DFT results

1. Sc6IrAg5 intermetallic (space group Cmmm), (010) facet, 14.3 Å thick: HSE06 density of states within about 0.2 eV of the Fermi level 0.570 states/eV per atom
2. Al3As4Ga4P3 (space group R3m), neutral As vacancy (VAs) (site 3 of 4), 42-atom supercell: LDA (remark: doubtful: the moment doesn't fit the electron count, so bands are partly filled on this k-mesh) net spin moment of the cell 0.778 μB, largest spin moment on one atom 0.062 μB
3. Pb6Se5Te (space group C2/m): r²SCAN volume 30.4 Å³/atom
4. PtAgCu5Al intermetallic (space group R3m), (11-20) facet, 4.2 Å thick: r²SCAN mean distance to the nearest neighbour 2.483 Å, distance between the film's outermost nuclei 2.487 Å, shortest distance between two atoms 2.424 Å
5. Mg2CdZnS3Te (space group Pm): PET-MAD-S 1.6 (machine-learned potential) volume 24.8 Å³/atom
6. Ti2W3 intermetallic (space group R-3m): r²SCAN volume 16.0 Å³/atom
7. LiFeO3 (space group R-3), Mn substituting for Fe, 1 in 8: PBEsol (remark: doubtful: two programs disagree under PBEsol) substitution energy -1.02 eV
8. Hf3TiIn intermetallic (space group Cmcm): PBEsol density of states within about 0.4 eV of the Fermi level 1.008 states/eV per atom, shear modulus (Hill average) 49.40 GPa, Young's modulus (Hill average) 129.2 GPa, Poisson's ratio (Hill average) 0.308